Calculated properties

With PBEsol, we obtain for ZnCd2Te3 in I-4m2 (-1% uniaxial strain parallel to [001]) a lowest optical phonon at the zone centre (negative if imaginary) of 29.47 cm⁻¹.